{"compound": "ZrSi3O8", "space_group": "Fmm2", "method": "PBEsol", "energy of formation [eV per atom]": -2.95}
{"compound": "Sr₂HfZrO₆", "space_group": "Pmm2, No. 25", "method": "PBEsol", "energy of formation [eV per atom]": -3.42}
{"compound": "Mg₂Zn₅O₇", "space_group": "Cm, No. 8", "system": "(001) plane strained biaxially by -2.4%", "method": "PBEsol", "calculated smallest direct gap [eV]": 1.234}
{"compound": "Fe₃PtPd₄", "space_group": "P4/mmm, No. 123", "system": "in the Fe₃PtNi₄ lattice", "method": "PBEsol", "calculated band gap [eV]": 0.00}
{"compound": "GeCrTe₃", "system": "ultrathin sheet", "method": "TPSS", "hole mass (harmonic mean over directions) [m_e]": 0.223, "largest spin moment on one atom [μB]": 3.113}
{"compound": "Cd2BeSeTe2", "space_group": "P3m1", "method": "PBE", "bulk modulus [GPa]": 43}
{"compound": "Mg₅In", "space_group": "P6̄2m, No. 189", "system": "-1.5% axial strain in the [0001] direction", "method": "LDA", "volume [Å³ per atom]": 22.2}
{"compound": "Co₃NiSi₈", "space_group": "Cmmm, No. 65", "system": "+2% axial strain in the [010] direction", "method": "GFN1-xTB (tight binding)", "energy relative to the unstrained cell [meV/atom]": 0.946, "uniaxial stress, positive in tension [GPa]": 1.084}
{"compound": "GaBPAs", "space_group": "P3m1, No. 156", "method": "LDA", "volume [Å³ per atom]": 16.4}
{"compound": "Mn₆NiGe₄", "space_group": "R3̄m, No. 166", "method": "PBE", "net moment [μB per atom]": 1.30}
{"compound": "Bi₃SbTe₆", "system": "ultrathin sheet, biaxial in-plane strain ε = +1.6%", "method": "PBEsol", "electron affinity [eV]": 4.66}
{"compound": "Zn₁₀SSe₈Te", "space_group": "Cm, No. 8", "method": "PBE+D3(BJ)", "remark": "doubtful", "hole mass (harmonic mean over directions) [m_e]": 0.285}
{"compound": "In₄Ga₂PAs₅", "space_group": "C2, No. 5", "method": "PBE+D3(BJ)", "energy of formation [eV per atom]": -0.21}
{"compound": "CoCu", "space_group": "P-6m2", "method": "SevenNet-l3i5 (machine-learned potential)", "shear modulus (Hill average) [GPa]": 67.54, "Young's modulus (Hill average) [GPa]": 182.0, "elastic constant C11 [GPa]": 291.4, "elastic constant C12 [GPa]": 172.7, "elastic constant C13 [GPa]": 117.0, "elastic constant C33 [GPa]": 396.2}
{"compound": "ZnGeN₂ (zinc germanium nitride)", "space_group": "P6̄m2, No. 187", "system": "at 0.5 GPa", "method": "PBE+D3(BJ)", "calculated band gap [eV]": 0.00, "experiment": "ZnGeN2 (orthorhombic, Pna21) at ambient pressure: band gap = 3.3 eV"}
{"compound": "InCo", "space_group": "Pm-3m", "method": "LDA", "density of states within about 0.2 eV of the Fermi level [states/eV per atom]": 0.777, "mean Fermi velocity [10⁵ m/s]": 2.928, "spin polarisation near the Fermi level [%]": 23.15, "largest spin moment on one atom [μB]": 0.224}